Computed values

Within DFT-PBEsol, Ti/Rh(111) (single adatom, B step, triangular microfacet) (remark: the same calculation in r2SCAN+rVV10 missed its lab check on barriers) is found to have an activation energy for adatom hopping on the upper terrace of 0.296 eV, an activation energy for adatom hopping along the foot of the step of 0.156 eV, a descent saddle-point energy for the hop mechanism, relative to the upper-edge adsorption site of 0.802 eV, an EES (hopping), descent saddle relative to terrace saddle of 0.649 eV, an exchange barrier for interlayer transport down the step, measured from the upper-edge site of 0.297 eV and an Ehrlich–Schwoebel barrier for exchange (step-descent saddle energy minus terrace saddle energy) of 0.143 eV. Within rev-vdW-DF2, an ordered monolayer of the thiol C6H6S (R-SH → RS* + ½ H2, R = phenyl) on clean Al(111) (4.15 × 10¹⁴ molecules/cm², 2 per cell) (remark: this kind of calculation missed its lab check; such changes were mostly too negative; a thicker slab binds a little more weakly) is found to have a ΔΦ of -0.65 eV. Mg interstitial at the perfect 1/3⟨11-20⟩(0001) screw dislocation in AlN (P63mc, No. 186) (Burgers vector 1/3⟨11-20⟩, line along ⟨11-20⟩, core structure: shuffle set, in the middle of a six-membered ring, one defect per 12.4 Å of line) was studied in HSE06 on r²SCAN geometries (remark: not checked against measurements), where its thermodynamically stable defect charge state at the core, midgap Fermi level equals 1 e, its ground-state charge of the defect in bulk material away from the dislocation, EF at the middle of the band gap equals 2 e, its charge transition level ε(+2/+1) at the dislocation core, relative to the bulk VBM equals 2.30 eV, its charge transition level ε(+1/0) at the dislocation core, relative to the bulk VBM equals 2.93 eV, its charge transition level ε(0/-1) at the dislocation core, relative to the bulk VBM equals 4.95 eV and its charge transition level ε(-1/-2) at the dislocation core, relative to the bulk VBM equals 5.11 eV. Cleavage through a sheet of interstitial H in the (111) plane of Ir (Fm-3m) (15.63 H per nm² or 1 per primitive cell of the plane, neutral cell, cut between atomic planes 2.22 Å apart) was studied in r²SCAN+rVV10 on r²SCAN geometries, where its relaxed ΔW_sep per H atom (bulk-to-surface E_seg, negative if embrittling) equals -1.53 eV and its change in relaxed work of separation ΔW_sep/W_sep,0 relative to the pure crystal equals -64.8 %. Within DFT-r2SCAN, an O atom (bonded to 1 In and 2 Ga; 3.42 Å from the defect) at an O vacancy (charge +2; the missing O was bonded to 1 In and 2 Ga; nearest metals In at 2.0 Å, Ga at 2.3 Å, Ga at 2.5 Å, Ga at 3.5 Å and Ga at 3.7 Å) in amorphous In-Ga-Zn oxide (In:Ga:Zn = 2:3:1) (remark: not checked against measurements; a learned potential made the glass; includes a lasting rearrangement of the glass; without the cell's charged background, about 0.2 eV higher per unit of positive charge; with the core hole its sign may differ) is found to have an initial-state O 1s core-level binding energy shift relative to the O average in the defect-free film of 0.57 eV and an initial-state ΔBE(O 1s) vs. the same atom without the defect of 0.20 eV. Within RPBE on r²SCAN geometries, titanium diffusing by the vacancy mechanism in Nb2N (P-31m, No. 162) (substituting for Nb, as a complex with a vacant Nb site) (remark: not checked against measurements; activation energies built on it missed their lab check) is found to have a migration barrier within the (001) plane of 2.99 eV, an upper bound on the 3D migration barrier of 3.47 eV and an E_saddle,max (solute hops) − E_min (solute–vacancy pair) of 2.58 eV. Phosphorus at a substitutional site next to tin at a substitutional site in diamond-cubic Ge (at the measured lattice, charge +1, atom: Ge with 1 P at 2.41 Å and 3 Ge at 2.45 to 2.47 Å, 2.4 Å from the defect) was studied in HSE06 ΔSCF on r²SCAN geometries (remark: such values missed their lab check; one k-point can split like atoms by about 0.3 eV), where its Ge 2p core-level shift (CLS) referenced to the ideal bulk crystal equals 0.62 eV. Within PBE0-D3(BJ)//ωB97X-D3(BJ), the gas-phase abstraction Sn(N(CH3)2)4 + CH3 → Sn(CH3NCH2)(N(CH3)2)3 + CH4 (remark: the same calculation in ωB97M-V missed its lab check on activation energies) is found to have an enthalpy of activation at 298 K (doublet pathway, from separated reactants) of 13.3 kJ mol⁻¹. the reaction Ru(EtCp)2* → Ru(cyclo[C(CH2CH2)CHCHCHCH])(EtCp)* + H* on Ru(10-11) was studied in harmonic transition-state theory on optB88-vdW//rev-vdW-DF2 (remark: the same calculation in rev-vdW-DF2 missed its lab check on barriers; an adsorbate's ring lies on the surface, and has nearly left its metal), where its log10(k_rev/s⁻¹) at 300 °C, per site at unit coverages equals -15.2. An O atom (of a hydroxyl; neighbours Ga at 1.99 Å (which has 6 O), In at 2.21 Å (5 O), In at 2.51 Å (6 O); H at 0.982 Å; 0.98 Å from the defect) at interstitial H (charge +1; as a hydroxyl; nearest metals Ga at 2.4 Å, In at 2.6 Å, In at 2.7 Å, Zn at 2.8 Å and In at 3.0 Å) in amorphous In-Ga-Zn oxide (In:Ga:Zn = 3:1:1) was studied in r²SCAN with half a core hole (remark: such values missed their lab check; a learned potential made the glass), where its chemical shift of the O K absorption edge onset vs. the same atom with the defect absent equals 1.89 eV and its shift in the center of gravity of the O K-edge absorption relative to the same atom without the defect equals 1.28 eV. Fe_Ga at the Sb core of the 30° Shockley partial dislocation in GaSb (F-43m, No. 216) (Burgers vector 1/6⟨112⟩, line along ⟨110⟩, glide plane (111), core structure: glide set, with its core atoms paired along the line, one defect per 17.3 Å of line) was studied in DFT-r2SCAN, where its d_min(Fe–X) in bulk, X = any neighboring atom, charge state -1 equals 2.61 Å, its Löwdin atomic charge on Fe in the bulk (q = -1) equals 0.85 e and its local magnetic moment of Fe in the bulk host, charge state -1 (Hirshfeld partitioning) equals 3.32 μ_B. the reaction Ti(CH3)2* → Ti(CH3)* + CH3* on Si/Ti-terminated C54-TiSi2(131) (axes a < b < c) was studied in harmonic transition-state theory on RPBE//rev-vdW-DF2 (remark: the surface itself rearranges; no saddle was found on the path), where its base-10 logarithm of the forward reaction rate constant in s⁻¹ at 200 °C equals 0.6, its base-10 logarithm of the forward reaction rate constant in s⁻¹ at 300 °C equals 3.1, its base-10 logarithm of the forward reaction rate constant in s⁻¹ at 400 °C equals 4.8 and its log10(k_rev/s⁻¹) at 300 °C, per site at unit coverages equals 11.4.